Simulation summary

Formula; Case; Functional; Remark; Result
O interstitial near the o-HfO₂(100)/a-SiO₂ interface; 0.1 Å into the orthorhombic HfO2 from interface 1, bonded to 4 Hf at charge +1, bonded to 3 Hf at charge -2; DFT-HSE06; "one site in one model; a metastable level; the defect moves or rebonds away from this site; its depth differs with its charge; this method missed its lab check; includes rebonding"; "vertical level above valence band of orthorhombic HfO2 (charge -1 to 0) 0.16 eV; relaxation energy after the vertical transition (charge -1 to 0) 3.27 eV; mass-weighted displacement ΔQ between the charge states (0/-1) 16.4 amu^½ Å"
an O vacancy near the interface of orthorhombic HfO2(100) on amorphous Al2O3; 0.8 Å into the orthorhombic HfO2 from interface 1, at a site bonded to 1 Al + 2 Hf; DFT-HSE06; "one site in one model; this method missed its lab check"; "vertical level above valence band of orthorhombic HfO2 (charge -1 to -2) 6.31 eV; relaxation energy after the vertical transition (charge -1 to -2) 0.73 eV; vertical level above valence band of orthorhombic HfO2 (charge -2 to -1) 4.76 eV; relaxation energy after the vertical transition (charge -2 to -1) 0.82 eV; mass-weighted displacement ΔQ between the charge states (-1/-2) 3.2 amu^½ Å"